DFT results

According to r2SCAN meta-GGA, B4P4W11 (P-4m2, #115) has a decomposition energy ΔEd (compound minus competing phases) of 102 meV per atom, an energy of cohesion of 6.87 eV/atom and a density of states at the Fermi level of 0.45 per eV per atom.